Calculated properties

amorphous indium gallium zinc oxide with an atomic ratio of In:Ga:Zn = 10:1:1, O atom (bonded to 3 In at 2.07 to 2.09 Å), defect-free, quenched sample 6; r2SCAN with semicore states (remark: such values missed their lab check; a learned potential made the glass); quadrupole coupling C_Q of ¹⁷O 4.85 MHz